TaW<sub>3</sub>S<sub>2</sub>Se<sub>6</sub> [Pmm2, No. 25], V<sub>W</sub><sup>0</sup> (site 2 of 3), 24-atom cell, from the pure elements | r2SCAN+rVV10 | defect formation enthalpy ΔH<sub>f</sub> 4.4 eV
Ti<sub>2</sub>S<sub>3</sub> [P-31c, No. 163], S<sub>i</sub><sup>0</sup>, 40-atom cell | PBEsol | maximum atomic displacement in the host lattice 0.433 Å